Computed values

1. Zn2SeTe in P3m1, (11-20) surface plane, thickness t = 6.1 Å: WC (remark: doubtful: it includes the strain energy of another functional's geometry) surface energy 0.30 J m-2
2. Co in Fm-3m, (111) surface, 12.2 Å film: DFT (PBE) surface energy 2.09 J m-2 [experiment: Co (Fm-3m): mean surface energy = 2.282 J/m² (high temperature, near melting point)]
3. Ca3Au in Pnma, (010) surface, 4.9 Å film: SevenNet-l3i5 (machine-learned potential) surface energy 0.26 J m-2
4. TiPdSi2 in Pmn21, (100) surface, 7.8 Å film: DFT (PBE) (remark: doubtful: it includes the strain energy of another functional's geometry) surface energy 1.09 J m-2
5. cobalt monophosphide in Pnma, (001) surface plane, thickness t = 8.2 Å: DFT (PBE) (remark: doubtful: it includes the strain energy of another functional's geometry) surface energy 1.76 J m-2
6. In2Al5 in C2/m, (100) surface, 8.9 Å film: DFT (PBEsol) (remark: doubtful: it includes the strain energy of another functional's geometry) surface energy 0.89 J m-2
7. alpha-titanium(III) oxide, (0001) surface plane, thickness t = 6.9 Å: SevenNet-0 (machine-learned potential) surface energy 1.15 J m-2
8. Ti3Co2NiSi3 in Amm2, (110) surface, 6.9 Å film: RPBE (remark: doubtful: it includes the strain energy of another functional's geometry) surface energy 2.37 J m-2
9. magnesium germanium nitride in P3m1, (11-20) surface plane, thickness t = 9.6 Å: DFT-LDA (remark: doubtful: it includes the strain energy of another functional's geometry) surface energy 1.33 J m-2
10. PdSb2 in Pa-3, (001) surface, 6.5 Å film: DFT (PBE) (remark: doubtful: it includes the strain energy of another functional's geometry) surface energy 0.61 J m-2
11. ScCu2InO4 in P-3m1, (11-20) surface plane, thickness t = 6.4 Å: DFT-LDA surface energy 1.11 J m-2
12. ZrFePdSi2 in I-4m2, (100) surface plane, thickness t = 5.8 Å: DFT (PBE) (remark: doubtful) surface energy 2.09 J m-2